Computed values

Formula & Space group & Case & Functional & Result & expt. \\
\hline
AlBi3O6 & Cmc2_1 & - & hybrid DFT (HSE06) & theoretical min. direct gap 3.76 eV & - \\
Ga7Mg16Ag8SbTe32 & I-42m & nonmagnetic calculation & HSEsol & theoretical bandgap energy 1.37 eV & - \\
AlCdCuS3 & Cm & Bi_S center & r2SCAN, against HSE06's band edges & depth of the donor charge transition level from the CBM 1.54 eV; acceptor ionization energy 1.12 eV; depth of the deepest CTL from the closest band edge 0.80 eV; photon energy ħω_max at the maximum of the defect emission band 0.87 eV; classical barrier for nonradiative carrier capture 0.73 eV & - \\
o-Fe3B & - & - & DFT (r2SCAN) & D_calc 7.45 g/cc; energy above the convex hull of competing phases 21 meV atom⁻¹; atomization energy per atom 5.21 eV atom⁻¹; total density of states (TDOS) at EF 0.43 per eV per atom & Fe3B (tetragonal, I-4): density 7.3 g/cm³ (theoretical density) \\
CdHg2Te3 & Imm2 & - & r2SCAN+rVV10 & shear elastic modulus 13 GPa; Young's modulus E 36 GPa & - \\
CuLa3GeS7 & P6_3 & (10-10) surface & DFT (r2SCAN) & surface energy per unit area 0.65 J/m2 & - \\
Ag2MgSiS4 & Pc & - & DFT (r2SCAN) & D_calc 3.79 g/cc; energy above the convex hull of competing phases 3 meV atom⁻¹; atomization energy per atom 3.78 eV atom⁻¹ & - \\
Zn3Au2Sr3 & Cmcm & (010) surface & DFT (r2SCAN) & E_vac − EF 2.70 eV & - \\